Calculated properties

The reaction O-Zr(NEt2)3* + H2O → O-Zr(NEt2)2(OH)* + HNEt2 (co-reactant's ligand exchange; following O-H* + Zr(NEt2)4 → O-Zr(NEt2)3* + HNEt2; the grafted Zr is bonded to two O of the surface) on hydroxylated monoclinic-phase ZrO2(-111) at 4.5 bridging OH per nm² (slab area 1.33 nm² per cell) was studied in HSE06-D3(BJ)//r2SCAN+rVV10, where its calculated gap between the highest occupied and lowest unoccupied levels of the unreacted thin slab (surface states included) equals 3.96 eV, its energy of the slab's highest occupied state with respect to vacuum prior to reaction equals -5.31 eV, its slab LUMO energy relative to vacuum before the reaction step equals -1.35 eV and its calculated transition-state bandgap of the thin slab with surface states included equals 4.09 eV.